Computed values

## Nb [Im-3m], Be on Nb's site
PBEsol results
remark: this method makes the host too soft in shear; this method missed its lab check
slope of the formation energy with tensile biaxial strain in the (110) plane: 39 meV/%
slope of the formation energy with tensile strain under uniaxial stress along [100]: 24 meV/%